bare bixbyite Y2O3(111), reaction Y(CF3COO)3* + 3 H* (on O) → Y vacancy holding 3 H + Y(CF3COO)3(g) at a top Y atom (originally bonded to 5 O), 1.94 nm² cell / RPBE//r²SCAN+rVV10 (remark: not checked against measurements; a state may be metastable) / desorption energy of the etch product: 2.31 eV